Computed values

We ran rev-vdW-DF2 on CN adsorbed on Al/Ru-terminated RuAl(110) (surface cell area 1.01 nm²) and found that its work function Φ at 1.0 nm⁻² is 5.07 eV, its average Bader charge per adsorbate at a coverage of 1.0 nm⁻² is -1.24 e, its work function Φ at 3.0 nm⁻² is 5.64 eV, its average Bader charge per adsorbate at a coverage of 3.0 nm⁻² is -1.02 e, its work function Φ at 3.9 nm⁻² is 5.77 eV and its average Bader charge per adsorbate at a coverage of 3.9 nm⁻² is -1.03 e. We ran rev-vdW-DF2//r²SCAN+rVV10 on initially clean Al(100) after adsorption of 12.6 S atoms per nm² (1.27 nm² surface cell) (remark: a rebuilt layer, which a real surface needn't reach; r2SCAN+rVV10 missed its lab check on level shifts) and found that its Φ is 5.26 eV and its ΔWF vs. unmodified surface is 0.82 eV. We ran r²SCAN+rVV10 on initially bare cubic TaN(100), after adsorbing 1.3 H per nm² (0.77 nm² cell) (remark: the starting surface has a lower form) and found that its Φ is 3.58 eV and its ΔWF vs. unmodified surface is 0.46 eV. We ran RPBE on rescaled r²SCAN geometries on a freestanding (100) thin film (t = 1.05 nm) of OsAl (Pm$\bar{3}$m) (7-layer slab, Al-terminated on both sides) (remark: this method missed its lab check on elements' work functions) and found that its work function Φ is 3.02 eV.